Q: What does r2SCAN+rVV10 give for the reaction O-WF5* + H2O2 → O-WF4(OOH)* + HF (co-reactant's ligand exchange; following O-H* + WF6 → O-WF5* + HF; the grafted W is bonded to one O of the surface) on OH-terminated α-cristobalite SiO2(101), 4.9 single SiOH/nm² (1.63 nm² surface cell) (remark: this method missed its lab check on barriers; a lower path may exist)?
A: The activation barrier (from the adsorbed state) is 0.80 eV, the transition-state energy (relative to the separated reactants) is 0.05 eV, the reverse barrier (from the adsorbed products) is 0.01 eV and the overall barrier (largest rise from any state to a later one, desorption included) is 1.06 eV.

Q: What does LAK on r2SCAN+rVV10 geometries give for As-doped 2H-WS2 (P63/mmc) with 2.08% of S sites substituted (7.7×10²⁰ cm⁻³) (ordered uncharged dopants in a bulk layered crystal, r2SCAN+rVV10-optimized lattice of the undoped material, spin-orbit effects ignored) (remark: the same calculation in HSE06 missed its lab check)?
A: The theoretical change in the band gap on doping (between the host-like band edges) is -0.064 eV.

Task: estimate the r²SCAN result for an O atom (bonded to 1 Ga and 2 Zn; 3.62 Å from the defect) at an O vacancy holding two H (charge +2; as one H on metal and a hydroxyl; the missing O was bonded to 2 In and 2 Zn; nearest metals In at 1.9 Å, In at 2.1 Å, Zn at 2.4 Å, Zn at 3.1 Å and Ga at 3.6 Å) in amorphous InGaZnO4 of low density (5.53 g/cm³) (remark: such values missed their lab check; a learned potential made the glass; the sign means little, as η is near 1).
Answer: quadrupole coupling C_Q of ¹⁷O -3.94 MHz and field-gradient asymmetry η 0.91

Task: estimate the GGA-PBEsol result for the Si surface vacancy on CrB-structured ScSi(110) with Si termination (without reconstruction, thermodynamically most stable termination) (remark: the same calculation in r2SCAN missed its lab check on pure metals' adatoms; this ideal face wouldn't be stable in equilibrium).
Answer: migration barrier (along [001]) 0.76 eV and activation energy of diffusion, formation plus migration (along [001], stoichiometric crystal at 300 °C) 1.11 eV

Task: estimate the scalar-relativistic MP2 result for an isolated pair of neutral Br and Pt atoms (lowest electronic state found, relative to the separate atoms) (remark: not checked against measurements).
Answer: interaction energy (0.5 Å apart) 3221.2 eV, interaction energy (0.6 Å apart) 1693.7 eV, interaction energy (0.7 Å apart) 964.5 eV, interaction energy (0.8 Å apart) 580.4 eV, interaction energy (0.9 Å apart) 356.5 eV and interaction energy (1 Å apart) 220.2 eV

Task: estimate the r2SCAN + T-matrix and Boltzmann transport result for interstitial Fe in BN (space group F-43m) (charge +2, no free-carrier scattering) (remark: this method missed its lab check on dopants that give free carriers; the defect's scattering is probably a little low; rough, as a distortion around the defect is nearly unstable).
Answer: threshold defect concentration (lowering the lattice thermal conductivity at 300 K by 10%) 1.7e+18 cm⁻³ and threshold defect concentration (lowering the lattice thermal conductivity at 300 K by 50%) 2.4e+19 cm⁻³

Task: estimate the scalar-relativistic r2SCAN result for the La + Ta system (two neutral atoms in free space) (lowest state identified, negative values mean the tantalum end is negative).
Answer: dipole moment (0.9 Å apart) -6.14 D, dipole moment (1 Å apart) -5.15 D, dipole moment (1.1 Å apart) -3.81 D, dipole moment (1.2 Å apart) -1.86 D, dipole moment (1.3 Å apart) -1.41 D and dipole moment (1.4 Å apart) -1.60 D

Q: What does rev-vdW-DF2 give for BF(ads) on Mo(110) (remark: this method missed its lab check)?
A: The formation energy (against BH3(g), HF(g) and H2(g)) is -2.63 eV.

Task: estimate the r2SCAN + T-matrix and Boltzmann transport result for As at an interstitial site (As(i)) in bixbyite In2O3 (space group Ia-3) (net charge +3 per defect, number density 1 x 10^20/cm^3, scattering by free charge carriers excluded) (remark: this method missed its lab check on dopants that give free carriers; the defect's scattering is probably a little low; rough, as an atom is too loosely held to be harmonic).
Answer: lattice thermal conductivity at 300 K (with only the defect's force-constant change, as if it had no mass) 5.22 W/(m K)

Q: What does HSE give for a Si atom (bonded to 1 O at 1.66 Å, 2 Ge at 2.41 to 2.43 Å and 1 Si at 2.44 Å; 0.7 Å into the Si0.25Ge0.75 from the interface) in a stack of SiO2 on strain-free, (001)-oriented Si0.25Ge0.75 (remark: one small model of the interface; the alloy is an ordered stand-in)?
A: The intrinsic-atomic-orbital (IAO) charge of Si (ground state) is 0.57 e.

Task: estimate the non-spin-polarized r2SCAN+rVV10//rev-vdW-DF2 result for the H-transfer step from adsorbed NHNH to the Ru(10-15) surface, NHNH* → NHN* + H* (remark: the same calculation in rev-vdW-DF2 missed its lab check; these minima needn't be the lowest).
Answer: forward barrier from the local minimum just before the transition state 1.038 eV and reverse barrier from the local minimum just after the transition state 0.796 eV

Task: estimate the r2SCAN on HSE06 geometries result for a N–Si defect pair (NO–SiHf) in monoclinic HfO2 (space group P2_1/c) (charge +2, spin 1/2, on the O site with 3 Hf at a mean 2.08 Å, about C1 symmetry, nucleus: N with 1 O at 1.36 Å, 1 Si at 1.82 Å and 1 Hf at 2.22 Å, part of the defect and with the most spin) (remark: the sign means little, as η is near 1).
Answer: quadrupole coupling eQVzz/h of ¹⁴N -5.18 MHz

Task: estimate the r2SCAN+rVV10 result for non-polar orthorhombic (Pbcn) HfO2 with Al on 18.8% of the cation sites and compensating vacancies on 4.69% of the O sites (stress-free, one quasi-random Hf26Al6O61 cell) (remark: not checked against measurements; the polar phase is strongly distorted).
Answer: energy relative to the polar Pca21 phase -1.1 meV per formula unit

Task: estimate the ωB97M-V//ωB97X-D3(BJ) result for MoCl3⁺ formation from gaseous MoSCl3⁺ by neutral loss of S (remark: not checked against measurements).
Answer: dissociation energy at 0 K 4.49 eV

Q: What does r²SCAN give for interstitial Mg in amorphous Ta4N5 (seeded in the largest open-volume sites and relaxed, site-averaged) (remark: a learned potential made the glass)?
A: The Bader charge of Mg (at rest) is 1.70 e, the Bader volume of Mg (at rest) is 5.0 Å³, the magnetic moment of Mg (at rest) is 0.0 μB and the distance from Mg to its nearest atom (at rest) is 2.07 Å.

Task: estimate the ωB97M-V//ωB97X-D3(BJ) result for gaseous RhCl2I.
Answer: energy of the singlet relative to the triplet 0.0 kJ/mol